Computed values

optB88-vdW gives Cu2CaO3 (#59) (uniaxial strain ε = +3% along [100]) a volume per atom of 12.7 Å^3/atom. SevenNet-0 (machine-learned potential) predicts that MnAl2B2 (P4/mbm) has a frequency of the lowest Γ-point optical mode (negative values denote imaginary frequencies) of 164.9 cm⁻¹. r2SCAN gives Mo2Ta3Nb4 (#164) (under an applied pressure of 2 GPa) a relative change in volume ΔV/V0 of -0.965 %. rVV10 gives C7H5AtO2 (#4) an enthalpy of formation of -0.24 eV/atom. HSE06 predicts that NiRu3Zr2 (#166) has a calculated band gap of 0.00 eV. PBEsol gives Al3Cu8CoTi4 (#123) (under an applied pressure of 8 GPa) a mean density of states in a window of roughly ±0.4 eV centred on EF of 0.772 states/eV per atom, a spin polarisation near the Fermi level of -10.87 % and a largest local magnetic moment (spin contribution) of 1.203 μ_B. r2SCAN gives σ-AlTa2 (uniaxial strain ε = +0.5% along [100]) a volume per atom of 17.0 Å^3/atom. r2SCAN predicts that Co12Mo2WTa (#187) has a mean density of states in a window of roughly ±0.4 eV centred on EF of 0.646 states/eV per atom, a spin polarisation near the Fermi level of -5.48 % and a largest local magnetic moment (spin contribution) of 0.685 μ_B.